First-principles data

Q: What does PBEsol + dilute-defect thermodynamics give for interstitial Lu in Al3Lu in Pm-3m (having pushed one Al off its site) (remark: not checked against measurements)?
A: The effective formation energy at low temperature (stoichiometric crystal) is 3.90 eV.

Q: What does RPBE give for Cu on Pd(100) in pseudomorphic registry (remark: the same calculation in r2SCAN+rVV10 missed its lab check on wetting; the program warned about an electronic state; the slab's magnetism may be an artefact)?
A: The energy per atom to add monolayer 1 from the unstrained bulk metal (negative if it wets) is -0.14 eV, the energy per atom to add monolayer 2 from the unstrained bulk metal is 0.00 eV, the energy per atom to add monolayer 3 from the unstrained bulk metal is 0.02 eV, the change in surface energy from the first monolayer, against the bulk metal is -0.28 J/m², the binding energy per atom of the first monolayer against free atoms (positive if bound) is 3.18 eV and the energy per atom to bury the first monolayer under the substrate's top layer is -0.11 eV.

Q: What does DD-RSH-CAM give for Mo at an interstitial site (Mo_{i}) in B-niobia in C2/c, No. 15 (remark: a lower state may be missing; the guest may have taken a host atom's site; an unsure finite-size correction; this method missed its lab check on levels)?
A: The zero phonon line (electron capture at charge +6) is 2.77 eV, the relaxation energy (electron capture at charge +6) is 1.30 eV, the emission peak if radiative (electron capture at charge +6) is 1.48 eV and the emission width at 300 K (electron capture at charge +6) is 0.79 eV.

Task: estimate the HSE06-D3(BJ)//r2SCAN+rVV10 with a ωB97M-V cluster correction result for the reaction AsH3(g) → AsH2* + H* (dissociative adsorption) at the two atoms of one dimer (bare Ge and bare Ge) on otherwise chlorine-covered germanium (001)-(2×1) surface (2.56 nm² surface cell) (remark: not checked against measurements).
Answer: adsorption energy before reaction (negative if bound) -1.35 eV and reaction energy (from the separated reactants to the product) -2.04 eV

Task: estimate the r2SCAN result for the Al-Si pair (AlGa–SiGa) in indium gallium zinc oxide in P2/m, No. 10 (Ga and Zn ordered in rows, charge +1, C1 but nearly Cs symmetry, local vibrational mode: the 3rd highest of 6) (remark: its lab check passed, but had no case like this).
Answer: isotope shift of the harmonic wavenumber (³⁰Si in place of ²⁸Si at the defect's Si) -3.9 cm-1

Task: estimate the transition-state theory on optB88-vdW//r2SCAN+rVV10 result for the reaction MoO2Cl2 → MoO2Cl* + Cl* at a full inhibitor layer of 3-hexyne (bound by hexyne → C6H9* + ½ H2; 2.7 per nm²), less one molecule per cell, on clean Cu(111) surface (1.48 nm² supercell, gas pressure 10 Pa) (remark: not checked against measurements; from a constrained structure, not a true saddle; the inhibitors move aside, over an unknown barrier; the product can fall back, so it assumes a further step that takes 1 s; with estimated vibrations).
Answer: log10 of the net rate per site in s⁻¹, ignoring competing reactions (250 °C) 2.3, log10 of the net rate per site in s⁻¹, ignoring competing reactions (400 °C) -1.0 and log10 of the net rate per site in s⁻¹, ignoring competing reactions (550 °C) -3.1

Task: estimate the r2SCAN+rVV10 result for Mg/Zr co-substituted wurtzite AlN with cation-site fractions of 8.33% Mg and 8.33% Zr ((0001) film, ε_xx = ε_yy = +1%, single SQS cell (Al40Mg4Zr4N48)) (remark: this method missed its lab check).
Answer: electromechanical coupling kt² 14.3 %

Task: estimate the CCSD(T)//ωB97X-D3(BJ) result for the gas-phase silylation reaction ZnCl2 + Si2H6 → Zn(SiH3)Cl + SiH3Cl (remark: not checked against measurements).
Answer: reaction enthalpy at 298 K 2.1 kJ/mol

Q: What does RPBE give for Sn4 cluster on Ru(0001) (most favorable adsorption geometry found, cluster unreacted with the surface) (remark: the same calculation in r2SCAN+rVV10 missed its lab check)?
A: The binding energy per atom against isolated adatoms (positive if bound) is 0.13 eV, the energy to detach one atom as an isolated adatom is 0.15 eV, the binding energy per atom against free atoms (positive if bound) is 4.00 eV and the energy to split into adsorbed clusters of 2 and 2 atoms is 0.24 eV.

Task: estimate the optB88-vdW//rev-vdW-DF2 result for Al(CH3)3F* → Al(CH3)3* + F* on W(110) (remark: this method puts whole depositions too far uphill; a pose with a barely broken bond is lower).
Answer: reaction energy (each species adsorbed separately) -0.09 eV

Task: estimate the HSE06 on r2SCAN geometries result for an In atom (bonded to 5 O; 3.67 Å from the defect) at interstitial H (charge -1; as a hydroxyl; nearest metals In at 2.3 Å, In at 2.7 Å, Zn at 2.8 Å, In at 2.8 Å and Zn at 3.0 Å) in amorphous indium-zinc oxide (1:1 In:Zn) (remark: such values missed their lab check, which had only other elements; a learned potential made the glass; it may ionize in a larger cell; metals trap two of the electrons, and in HSE06 such forms are almost never as stable as charge +1; includes a lasting rearrangement of the glass).
Answer: quadrupole coupling C_Q of ¹¹⁵In -173 MHz

Task: estimate the r2SCAN result for C at the coincidence-lattice interface between Cu(111) and Si-terminated 3C-SiC(111) (minimum-energy site, areal solute density 1/0.72 nm⁻², commensurate 13:9 surface cells, θ = 13.9°, ε(SiC) = -1.4%, -1.4%) (remark: an idealized interface, with no sites tried inside the SiC).
Answer: shortest C-Cu distance from the solute 1.89 Å, Bader charge of the C solute -1.06 e and Voronoi volume of the C solute 6.9 Å³

Task: estimate the ωB97M-V//PBE0-D3(BJ) result for the gas-phase reaction NH2Br → NH2 + Br (remark: not checked against measurements).
Answer: bond dissociation enthalpy at 298 K 207.6 kJ/mol, Gibbs energy of reaction at 298 K and 1 bar 172 kJ/mol, Gibbs energy of reaction at 500 K and 1 bar 148 kJ/mol and Gibbs energy of reaction at 700 K and 1 bar 123 kJ/mol

Q: What does r2SCAN give for interstitial Al in RhAl in Pm-3m (remark: not checked against measurements; a lower path may exist)?
A: The migration volume is 0.3 Å³, the Vineyard attempt frequency is 4.6 THz and the magnitude of the saddle's imaginary frequency is 2.2 THz.

Q: What does ωB97M-V//PBE0-D3(BJ) give for the gas-phase reaction SiMe3(CH2SiMe3) → SiMe3 + CH2SiMe3?
A: The bond dissociation enthalpy at 298 K is 394.0 kJ/mol, the Gibbs energy of reaction at 298 K and 1 bar is 332 kJ/mol, the Gibbs energy of reaction at 500 K and 1 bar is 289 kJ/mol and the Gibbs energy of reaction at 700 K and 1 bar is 246 kJ/mol.

Task: estimate the PBEsol on rescaled r2SCAN geometries result for an unsupported (110) film with a thickness of 2.9 nm, made of molybdenum in Im-3m, No. 229 (13 monolayers).
Answer: density of states at the Fermi level 0.661 states/(eV atom)

Task: estimate the transition-state theory on r2SCAN+rVV10 result for the reaction Si2H6(g) → Si2H5* + H* (dissociative adsorption) at the two atoms of one dimer (bare Si and bare Si) on clean 2×1-reconstructed Si(001) surface with one P atom at the nearest like surface site to which the reaction site is not bonded (2.36 nm² surface cell) (remark: this method missed its lab check on barriers).
Answer: log10 of the rate constant of crossing the barrier in s⁻¹ (from the adsorbed state, 800 °C) 10.5 and log10 of the rate constant of crossing the barrier in s⁻¹ (from the adsorbed state, 1000 °C) 10.7

Q: What does B2GP-PLYP-D3(BJ)//ωB97X-D3(BJ) give for gaseous WCl5(PMe3)⁻ (triplet, anion of: pentachloro(trimethylphosphine)tungsten) (remark: the singlet is spin-contaminated, so the true gap is probably about twice this)?
A: The electronic energy of the singlet relative to the triplet is 0.30 eV.

Task: estimate the LDA on r2SCAN+rVV10 geometries result for a free-standing (100) slab of monoclinic (P21/c) HfO2 with 6 cation layers (double-sided H2O adsorption, 4 per side per 27 Å² cell) (remark: not checked against measurements; some molecules are loosely bound and turn easily; sensitive to the arrangement of H).
Answer: magnitude of the difference between its faces' vacuum levels 0.01 eV

Task: estimate the r2SCAN+rVV10 result for a nickel film strained to the in-plane lattice constant of fcc Co(110) (remark: this method missed its lab check on wetting).
Answer: energy per atom to add monolayer 1 from the unstrained bulk metal (negative if it wets) -0.08 eV, energy per atom to add monolayer 2 from the unstrained bulk metal 0.02 eV, energy per atom to add monolayer 3 from the unstrained bulk metal 0.00 eV, change in surface energy from the first monolayer, against the bulk metal -0.16 J/m², binding energy per atom of the first monolayer against free atoms (positive if bound) 4.93 eV and energy per atom to bury the first monolayer under the substrate's top layer 0.05 eV

Q: What does binary-encounter-Bethe (BEB) theory on Hartree-Fock orbitals with an ωB97M-V threshold give for gaseous Sr(allyl)2 (name: bis(allyl)strontium) (remark: not checked against measurements)?
A: The total electron-impact ionization cross section at 8 eV is 0.609 Å², the total electron-impact ionization cross section at 10 eV is 1.97 Å², the total electron-impact ionization cross section at 12 eV is 3.19 Å², the total electron-impact ionization cross section at 15 eV is 5.46 Å², the total electron-impact ionization cross section at 20 eV is 9.53 Å² and the total electron-impact ionization cross section at 30 eV is 15.1 Å².

Task: estimate the transition-state theory on HSE06-D3(BJ)//r2SCAN+rVV10 result for bis(tert-butylimido)bis(dimethylamido)molybdenum adsorbed on a full inhibitor layer of bis(dimethylamino)dimethylsilane (bound by SiMe2(NMe2)2 + H* → SiC4H12N* + C2H7N; 1.8 per nm²) on amorphous Al2O3 with 7.2 OH/nm² (1.11 nm² supercell) (remark: not checked against measurements; crowded by its periodic images; one patch of a glass that a learned potential made; the slab has a lower form; with estimated vibrations).
Answer: log10 of the rate constant of molecular desorption in s⁻¹ (150 °C) 12.0

Task: estimate the scalar-relativistic r2SCAN result for the isolated neutral Sc–Sr diatomic system (lowest-energy electronic solution found, vs. two non-interacting atoms) (remark: not checked against measurements).
Answer: interaction energy (0.25 Å apart) 8538.7 eV, interaction energy (0.3 Å apart) 5614.6 eV, interaction energy (0.35 Å apart) 3914.0 eV, interaction energy (0.4 Å apart) 2701.9 eV, interaction energy (0.45 Å apart) 1912.4 eV and interaction energy (0.5 Å apart) 1400.0 eV

Task: estimate the r2SCAN ΔSCF on r2SCAN+rVV10 geometries result for a surface Zn atom (bonded to 4 O; 1.2 Å below the adsorbate-free surface's top heavy atom; one of 4 alike) beside reacted SiMe3Cl (split into C3H9Si (on O) and Cl (on Zn)) on hydroxylated wurtzite ZnO(0001), with 5.6 bridging OH per nm² (coverage 0.92 per nm²) (remark: its lab check passed, but had no case like this; the slab has an unscreened polarization field; other products may be lower).
Answer: final-state (screening) part of the Zn 2p3/2 shift (relative to the substrate's own line) 0.29 eV

Q: What does CCSD(T)//ωB97X-D3(BJ) give for the gas-phase dissociative electron attachment e⁻ + TiF2(NMe2) → TiF(NMe2) + F⁻ (remark: not checked against measurements)?
A: The thermochemical threshold energy at 0 K is 3.36 eV.

Task: estimate the harmonic transition-state theory on r2SCAN+rVV10//rev-vdW-DF2 result for the dissociation of adsorbed OSiO into adsorbed SiO and O on the Al/Ir-terminated IrAl(110) surface (remark: the same calculation in rev-vdW-DF2 missed its lab check on barriers; a pose that displaces a surface atom is lower).
Answer: log10 of the backward rate constant in s⁻¹ (300 °C, per site at unit coverages) 7.9

Task: estimate the harmonic transition-state theory on rev-vdW-DF2 result for CHCHCH* → C2H2* + CH* on Si-terminated PtSi(011) (lattice parameters b < a < c) (remark: this method missed its lab check on barriers; the surface itself rearranges).
Answer: log10 of the forward rate constant in s⁻¹ (200 °C) -12.7, log10 of the forward rate constant in s⁻¹ (300 °C) -8.1, log10 of the forward rate constant in s⁻¹ (400 °C) -4.9 and log10 of the backward rate constant in s⁻¹ (300 °C, per site at unit coverages) 3.0

Q: What does rev-vdW-DF2//r2SCAN+rVV10 give for the reaction O-[C3H9Si]* + MoO2Cl2 → O-MoOCl2(O[C3H9Si])* at a full inhibitor layer of (dimethylamino)trimethylsilane (bound by SiMe3(NMe2) + H* → SiC3H9* + C2H7N; 3.4 per nm²), less one molecule per cell, on Si(100)-(2×1), with one OH and one H on each dimer, and every OH on the same side of the row (1.18 nm² cell) (remark: not checked against measurements)?
A: The transition-state energy (relative to the separated reactants) is 0.81 eV, the activation barrier (from the adsorbed state) is 1.46 eV and the reaction energy (from the separated reactants to the adsorbed products) is -0.54 eV.

Q: What does B3LYP-D4/C-PCM give for the Ga(OH)2(H2O)-SbH2 cluster model of GaSb at the second transition state of gallium–antimony bond scission by OH⁻ in aqueous medium (3 further explicit waters, etchant at 1 mol/L, hydrolysis; at this point: H transfer)?
A: The Ga-Sb distance (bond to the leaving group) is 4.208 Å and the magnitude of the imaginary frequency is 1286 cm-1.

Task: estimate the PBE0-D3(BJ)//ωB97X-D3(BJ) result for gas-phase negative ion formation via e⁻ + AsH2Br → AsH2 + Br⁻ (remark: not checked against measurements).
Answer: thermochemical threshold energy at 0 K -0.62 eV

Task: estimate the BEEF-vdW on rev-vdW-DF2 geometries result for an ordered monolayer of the phosphonic acid C12H11O3P (R-PO(OH)2 → RPO3H* + H*, R = biphenyl-4-yl, H* on a surface anion) on bare Cu2O(111) (remark: this kind of calculation missed its lab check; a non-stoichiometric surface may be more stable; at one density or more, not every molecule is bonded to the surface; at one density or more, protons moved, so the layer isn't quite the equation's product; at one density or more, includes a rearrangement of the surface).
Answer: packing density with the lowest energy per molecule (out of 3.23 and 4.84) 3.23 molecules/nm²

Q: What does PBEsol give for the fcc Cu(111) / Pd3Si-terminated Fe2P-type Pd2Si(0001) junction (from bottom to top, interface supercell of 7:1 surface cells, strain no more than 1.7%, close-packed rows 10° off those of the crystal before) (remark: the same calculation in r2SCAN missed its lab check; an idealized interface)?
A: The work of adhesion (between the lower Cu and the upper Pd2Si) is 2.61 J/m².